Simulation summary

## tetragonal aluminum gallium sulfide AlGaS₅ [I-4]
r2SCAN results
density: 2.876 g/cm3
avg. NN distance rNN: 2.305 angstrom
cell parameter a: 6.943 angstrom
lattice constant c: 6.156 angstrom
mean first-shell distance ⟨R⟩ for the S site: 2.336 angstrom

## LiZr3 [Cmcm]
PBEsol results
density: 5.556 g/cm3
avg. NN distance rNN: 3.019 angstrom
cell parameter a: 6.461 angstrom
unit cell dimension b: 10.44 angstrom
lattice constant c: 4.976 angstrom
mean bond length between the Li site and its 12 nearest neighbours: 3.112 angstrom

## monoclinic lutetium scandium hafnium germanide LuScHf₂Ge₈ [Cm]
r2SCAN results
density: 8.691 g/cm3
avg. NN distance rNN: 2.667 angstrom
cell parameter a: 7.668 angstrom
unit cell dimension b: 7.530 angstrom
lattice constant c: 7.898 angstrom
angle between the a and c axes of the conventional cell: 104.0 °

## AgCr2BiBr8 [I422]
HSE06 results
remark: not the ground state
density: 5.178 g/cm3
avg. NN distance rNN: 2.621 angstrom
cell parameter a: 7.118 angstrom
lattice constant c: 13.42 angstrom
mean first-shell distance ⟨R⟩ for the Br site: 2.533 angstrom

## orthorhombic lead(II) oxide [Pmn2₁]
r²SCAN+rVV10 results
density: 9.901 g/cm3
avg. NN distance rNN: 2.225 angstrom
cell parameter a: 3.494 angstrom
unit cell dimension b: 6.044 angstrom
lattice constant c: 3.545 angstrom
experimental value: PbO (tetragonal, P4/nmm): density = 9.355 g/cm³

## HfNbTa2C4 [P2/m]
r2SCAN results
density: 12.36 g/cm3
avg. NN distance rNN: 2.239 angstrom
cell parameter a: 5.518 angstrom
unit cell dimension b: 3.186 angstrom
lattice constant c: 5.519 angstrom
angle between the a and c axes of the conventional cell: 109.3 °

## orthorhombic titanium tin oxide TiSn₃O₈ [C222]
HSE06 results
density: 5.654 g/cm3
avg. NN distance rNN: 1.994 angstrom
cell parameter a: 5.532 angstrom
unit cell dimension b: 10.20 angstrom
lattice constant c: 5.536 angstrom
average distance from Ti to its 6 nearest neighbors: 1.969 angstrom

## hexagonal Sr-Mg-Cu compound SrMg₃Cu₂ [P6/mmm]
r2SCAN results
density: 3.596 g/cm3
avg. NN distance rNN: 2.855 angstrom
cell parameter a: 6.051 angstrom
lattice constant c: 4.188 angstrom
mean bond length between the Cu site and its 6 nearest neighbours: 2.727 angstrom

## monoclinic magnesium cadmium zinc selenide Mg₂CdZnSe₄ [Cm]
r2SCAN results
density: 4.328 g/cm3
avg. NN distance rNN: 2.524 angstrom
cell parameter a: 15.47 angstrom
unit cell dimension b: 4.186 angstrom
lattice constant c: 7.256 angstrom
angle between the a and c axes of the conventional cell: 117.7 °

## cubic barium disilicide, uniaxial strain ε = +0.5% along [001]
HSE06 results
density: 4.233 g/cm3
avg. NN distance rNN: 2.755 angstrom
minimum first-shell distance around Ba: 3.376 angstrom
longest Ba bond length in the first coordination shell: 3.415 angstrom
average transverse strain: -0.143 %
experimental value: unstrained BaSi2 (orthorhombic BaSi2 type, Pnma): density = 3.54 g/cm³

## tetragonal Sc-Ti-Pd compound ScTiPd₂ [P4/mmm]
r2SCAN results
density: 7.508 g/cm3
avg. NN distance rNN: 2.752 angstrom
cell parameter a: 3.191 angstrom
lattice constant c: 6.638 angstrom
mean bond length between the Pd site and its 13 nearest neighbours: 2.936 angstrom

## orthorhombic Mg-Cu-Zn compound Mg₂Cu₃Zn₃ [Amm2]
r2SCAN results
density: 6.331 g/cm3
avg. NN distance rNN: 2.575 angstrom
cell parameter a: 2.756 angstrom
unit cell dimension b: 11.94 angstrom
lattice constant c: 6.943 angstrom
mean bond length between the Cu site and its 12 nearest neighbours: 2.698 angstrom

## hexagonal Ti-Rh-Pd-Ga compound Ti₂RhPdGa₂ [P-6m2]
r2SCAN results
density: 8.352 g/cm3
avg. NN distance rNN: 2.540 angstrom
cell parameter a: 4.408 angstrom
lattice constant c: 5.251 angstrom
mean bond length between the Rh site and its 11 nearest neighbours: 2.722 angstrom

## monoclinic Ni-Pt-Al compound NiPt₃Al [Cm]
r2SCAN results
density: 15.87 g/cm3
avg. NN distance rNN: 2.594 angstrom
average distance from Ni to its 12 nearest neighbors: 2.700 angstrom
average distance from Pt to its 12 nearest neighbors: 2.719 angstrom

## tetragonal Sr-La-Ga compound SrLaGa₄ [I-4m2]
r2SCAN results
density: 5.734 g/cm3
avg. NN distance rNN: 2.793 angstrom
cell parameter a: 4.392 angstrom
lattice constant c: 15.17 angstrom
mean bond length between the Ga site and its 3 nearest neighbours: 2.532 angstrom

## cubic Sc-Ni-Ga compound ScNi₄Ga [F-43m]
r2SCAN results
density: 7.709 g/cm3
avg. NN distance rNN: 2.496 angstrom
cell parameter a: 6.703 angstrom
mean bond length between the Ga site and its 16 nearest neighbours: 2.808 angstrom

## Y2ScCuAg2O6 [C2]
r2SCAN results
density: 5.454 g/cm3
avg. NN distance rNN: 2.032 angstrom
cell parameter a: 5.909 angstrom
unit cell dimension b: 10.23 angstrom
lattice constant c: 6.312 angstrom
angle between the a and c axes of the conventional cell: 107.4 °

## tetragonal Nb-Mo-Ag-Al compound NbMoAg₂Al₄ [P-4m2]
r2SCAN results
density: 6.649 g/cm3
avg. NN distance rNN: 2.651 angstrom
cell parameter a: 3.750 angstrom
lattice constant c: 9.104 angstrom
mean bond length between the Ag site and its 12 nearest neighbours: 2.850 angstrom

## tetragonal Nb-Ru-Cu compound NbRuCu [I4mm]
r2SCAN results
density: 9.806 g/cm3
avg. NN distance rNN: 2.667 angstrom
cell parameter a: 3.246 angstrom
lattice constant c: 8.278 angstrom
mean bond length between the Nb site and its 10 nearest neighbours: 2.693 angstrom

## Sr [Im-3m]
r2SCAN results
density: 2.619 g/cm3
avg. NN distance rNN: 4.163 angstrom
cell parameter a: 4.807 angstrom
min. NN distance for Sr: 4.163 angstrom
experimental value: density = 2.52 g/cm³ (γ, bcc, high-temperature phase, actual measurement temperature unclear), a = 4.85 Å (γ, cI2)

## trigonal Ta₂Ru₃C₂N₃ [P3m1]
r2SCAN results
density: 11.19 g/cm3
avg. NN distance rNN: 2.050 angstrom
cell parameter a: 2.958 angstrom
lattice constant c: 14.31 angstrom
mean bond length between the Ru site and its 6 nearest neighbours: 2.253 angstrom

## cubic Hf-Mo-Au compound Hf₂MoAu [Fm-3m]
r2SCAN results
density: 14.56 g/cm3
avg. NN distance rNN: 2.887 angstrom
cell parameter a: 6.668 angstrom
mean bond length between the Hf site and its 8 nearest neighbours: 2.887 angstrom

## cubic calcium scandium niobium oxide Ca₂ScNbO₆ [Fm-3m]
HSE06 results
density: 4.079 g/cm3
avg. NN distance rNN: 2.137 angstrom
cell parameter a: 7.996 angstrom
mean bond length between the Ca site and its 12 nearest neighbours: 2.828 angstrom

## HfS2Cl2 [P-1]
HSE06+D3 results
density: 4.361 g/cm3
avg. NN distance rNN: 2.336 angstrom
cell parameter a: 6.355 angstrom
unit cell dimension b: 6.666 angstrom
lattice constant c: 7.087 angstrom
average distance from Cl to its 2 nearest neighbors: 2.570 angstrom

## Ta6WPt [I4/mmm]
r2SCAN results
density: 17.58 g/cm3
avg. NN distance rNN: 2.810 angstrom
cell parameter a: 4.573 angstrom
lattice constant c: 13.23 angstrom
mean first-shell distance ⟨R⟩ for the Ta site: 2.913 angstrom

## orthorhombic Ge₅C [Imm2]
r2SCAN results
density: 5.556 g/cm3
avg. NN distance rNN: 2.159 angstrom
cell parameter a: 3.740 angstrom
unit cell dimension b: 11.27 angstrom
lattice constant c: 5.323 angstrom
average Ge nearest-neighbor distance: 2.192 angstrom

## Na2LiZr3Rh3Sn3 [Imm2]
HSE06 results
density: 7.878 g/cm3
avg. NN distance rNN: 2.795 angstrom
cell parameter a: 4.615 angstrom
unit cell dimension b: 13.85 angstrom
lattice constant c: 6.541 angstrom
average distance from Li to its 8 nearest neighbors: 2.791 angstrom

## cubic V-Ag-Ni compound V₆AgNi [Pm-3]
r2SCAN results
density: 7.356 g/cm3
avg. NN distance rNN: 2.368 angstrom
cell parameter a: 4.741 angstrom
mean bond length between the Ag site and its 12 nearest neighbours: 2.673 angstrom

## monoclinic Ta-Cr-Ti-Mn compound Ta₂CrTiMn₂ [C2/m]
r2SCAN results
remark: doubtful
density: 10.77 g/cm3
avg. NN distance rNN: 2.616 angstrom
cell parameter a: 8.513 angstrom
unit cell dimension b: 5.040 angstrom
lattice constant c: 5.007 angstrom
angle between the a and c axes of the conventional cell: 124.9 °

## KSnHI2 [P21/m]
rVV10 results
density: 4.203 g/cm3
avg. NN distance rNN: 2.616 angstrom
cell parameter a: 8.509 angstrom
unit cell dimension b: 4.602 angstrom
lattice constant c: 8.951 angstrom
angle between the a and c axes of the conventional cell: 111.5 °

## orthorhombic copper manganese zirconium selenide Cu₂MnZrSe₄ [Fmm2]
PBEsol results
density: 5.396 g/cm3
avg. NN distance rNN: 2.424 angstrom
cell parameter a: 8.019 angstrom
unit cell dimension b: 8.032 angstrom
lattice constant c: 11.26 angstrom
mean bond length between the Se site and its 4 nearest neighbours: 2.452 angstrom

## Au3GaAlSb5 [R3m]
r2SCAN results
density: 7.403 g/cm3
avg. NN distance rNN: 2.655 angstrom
cell parameter a: 4.317 angstrom
lattice constant c: 54.05 angstrom
mean bond length between the Au site and its 4 nearest neighbours: 2.671 angstrom